Simulation summary

[rev-vdW-DF2] AlHMe2 adsorbed on bare NiAl(110), associative (non-dissociative) adsorption at 1.08 nm⁻² (remark: partly dissociated, with a bond stretched by over 18%): shortest bond from adsorbate H to surface Ni = 1.55 Å
[r2SCAN+rVV10] SiHMe3 adsorbed on bare NiSi(010), in the setting Pnma, whose b is the shortest axis, associative (non-dissociative) adsorption at 0.89 nm⁻² (remark: the thin slab distorts; the surface is metastable, as it has a lower form): shortest bond from adsorbate H to surface Ni = 1.63 Å, largest change in Si-H bond length on adsorption = 0.061 Å, largest change in Si-C bond length on adsorption = -0.010 Å